First-principles data

CaPdIn5 [P4/mmm], Sn substituting for In (11-fold site), 1 in 20 by GGA-PBEsol -> substitution energy E_sub 0.10 eV
PtSnS3Te [Cm], Bi_Te center (site 1 of 2), 1 out of 4 by r2SCAN+D3(BJ) -> substitution energy E_sub 0.38 eV
Ga4Al4N7P [Pm], Ge substituting for Al (site 1 of 4), 1 in 8 by LDA (remark: doubtful: it includes the strain energy of another functional's geometry) -> substitution energy E_sub 3.27 eV
Ga2MnCr3 [P4mm], Sn_Ga center (next to 6 Cr, 4 Ga and 4 Mn), 1 out of 8 by LDA (remark: doubtful: it includes the strain energy of another functional's geometry) -> substitution energy E_sub 1.21 eV
chalcopyrite CuGaTe2 [I-42d], Pt substituting for Cu, 1 in 8 by r²SCAN -> substitution energy E_sub 0.72 eV
B2 IrAl [Pm-3m], Bi substituting for Al, 1 in 16 by GGA-PBEsol -> substitution energy E_sub 5.93 eV
TaZrHfSi6 [P2], Pb_Ta center, 1 out of 4 by HSE (remark: doubtful: it includes the strain energy of another functional's geometry) -> substitution energy E_sub 5.06 eV
Hf8CN5 [P1], P_N center (site 4 of 5), 1 out of 10 by HSE -> substitution energy E_sub 2.43 eV
Y2SrO4 [Cmcm], Ba_Sr center, 1 out of 4 by optB86b-vdW (remark: doubtful: it includes the strain energy of another functional's geometry) -> substitution energy E_sub 0.41 eV
BaPdN [P42/mmc], C substituting for N, 1 in 8 by rev-vdW-DF2 (remark: doubtful: it includes the strain energy of another functional's geometry) -> substitution energy E_sub 1.63 eV
SnPb3Se4 [Pmn2_1], Ge_Pb center (site 1 of 2), 1 out of 12 by r²SCAN -> substitution energy E_sub 1.10 eV
B13C2 [R-3m], In substituting for B (next to 2 C), 1 in 26 by PET-OMAD-S (machine-learned potential) -> substitution energy E_sub 2.65 eV
TiYNO2 [I2_12_12_1], S_N center, 1 out of 8 by r2SCAN+D3(BJ)-ATM -> substitution energy E_sub 1.77 eV
ordered Y2Si0.5Ge0.5S [I-4m2], As_Ge center, 1 out of 4 by HSE (remark: doubtful: it includes the strain energy of another functional's geometry) -> substitution energy E_sub -1.85 eV
AlNb2C MAX phase, S_C center, 1 out of 8 by SOGGA11 (remark: doubtful: it includes the strain energy of another functional's geometry) -> substitution energy E_sub 1.51 eV
Ga2Te5 [I4/m], Sn_Te center (4-fold site), 1 out of 20 by mBEEF (remark: doubtful: it includes the strain energy of another functional's geometry) -> substitution energy E_sub -0.05 eV
TaRu2In [P4/mmm], Cd substituting for In, 1 in 8 by r2SCAN+rVV10 -> substitution energy E_sub 0.21 eV
stannite SnHgCu2Te4, Pb_Sn center, 1 out of 4 by optPBE-vdW (remark: doubtful: it includes the strain energy of another functional's geometry) -> substitution energy E_sub 0.34 eV
InNiLa3S7 [P6_3], Sb_S center (site 1 of 3), 1 out of 14 by GGA-PBEsol (remark: not the ground state; doubtful) -> substitution energy E_sub 3.85 eV
Hg5SeTe4 [I-4], Ga substituting for Hg (next to 4 Te), 1 in 15 by GGA-PBEsol -> substitution energy E_sub 0.10 eV
Ga3AlN2P2 [Amm2], Pb substituting for Al, 1 in 4 by SCAN+rVV10 (remark: doubtful: it includes the strain energy of another functional's geometry) -> substitution energy E_sub 3.66 eV
ordered Mg1.5Zn0.5SnO3 [Pm], F_O center (next to 1 Mg and 3 Sn), 1 out of 24 by rVV10 -> substitution energy E_sub -0.12 eV
wurtzite AlN [P63mc], Cr substituting for Al, 1 in 36 by HSE (remark: doubtful: it includes the strain energy of another functional's geometry) -> substitution energy E_sub 3.65 eV
WTaSSe3 [P-3m1], Sb_Se center (site 2 of 3), 1 out of 18 by PET-OMAD-S (machine-learned potential) (remark: doubtful: it includes the strain energy of another functional's geometry) -> substitution energy E_sub 1.77 eV